According to r²SCAN+rVV10, HfO2 (tetragonal, P42/nmc) with 1.56% of the anions replaced by S (supercell of Hf32O63S, σij = 0 for all components) (remark: the tetragonal cell is distorted, and is tetragonal only on average) has an average QTAIM atomic charge of Hf of 2.72 e, an average QTAIM atomic charge of O of -1.36 e and an average QTAIM atomic charge of S of -1.19 e.
According to r²SCAN+rVV10, Pca2₁ HfO2 with an uncompensated oxygen-vacancy concentration of 3.12% of the O sublattice (epitaxially constrained to the polar phase's +2% biaxially strained (111) plane, in its own most stable orientation, Hf32O62 cell) has an average QTAIM atomic charge of Hf of 2.65 e and an average QTAIM atomic charge of O of -1.37 e.